Relaxed structures from a DFT study of the aqueous cleavage of the Sc-O bond of ScF2(H2O)-OSc(OH)2(H2O) (a cluster model of Sc2O3) by water; 3 further explicit waters, hydrolysis

They can include metastable forms and fragments. Learned potentials proposed many of the starting structures.

The products' complex (2 F, 14 H, 9 O and 2 Sc atoms, singlet), relaxed in B3LYP-D4 in a continuum of water:
27
pbc="F F F"
O -1.515 -1.333 -0.347
Sc -0.509 -1.721 1.354
O 0.281 -0.076 2.188
O 1.324 -2.033 0.272
O -0.515 -3.537 2.115
Sc 1.369 1.56 -1.506
O 2.41 -0.006 -0.741
F 2.654 2.963 -1.08
F 1.829 1.385 -3.399
O -2.352 -1.325 2.582
O 0.336 1.819 0.437
O -0.369 0.276 -1.984
O -0.092 3.255 -2.034
H -2.479 -1.254 -0.36
H 0.106 0.226 3.09
H 3.268 0.151 -0.324
H 1.394 -2.766 -0.356
H -1.128 -3.903 2.767
H 1.794 -1.204 -0.161
H -2.777 -0.455 2.518
H -3.073 -1.975 2.561
H 0.307 1.093 1.152
H -0.522 2.266 0.455
H -0.368 -0.16 -2.848
H -0.843 -0.358 -1.335
H 0.292 4.076 -2.382
H -0.821 3.034 -2.635

The reactants' complex (2 F, 14 H, 9 O and 2 Sc atoms, singlet), relaxed in B3LYP-D4 in a continuum of water:
27
pbc="F F F"
O 0.94 -3.546 -0.004
Sc 0.274 -1.667 0.124
O 0.018 -1.287 -1.871
O 2.022 -0.611 0.236
O -0.815 0.072 0.766
Sc -0.663 2.033 0.142
O -0.423 1.222 -1.908
F -0.566 2.873 1.897
F -2.548 2.4 -0.172
O -0.203 4.011 -0.865
O -1.85 -2.568 0.221
O 0.246 -2.044 2.399
O 1.558 1.878 0.145
H 1.009 -4.183 0.719
H -0.656 -1.781 -2.359
H -0.248 0.206 -1.961
H 2.81 -0.916 -0.234
H -1.455 -0.074 1.477
H 0.225 1.647 -2.489
H 0.689 4.143 -1.225
H -0.812 4.342 -1.545
H -1.994 -3.41 -0.238
H -2.588 -1.995 -0.042
H 0.291 -1.265 2.977
H 0.898 -2.669 2.751
H 2.012 2.311 0.882
H 1.829 0.878 0.178
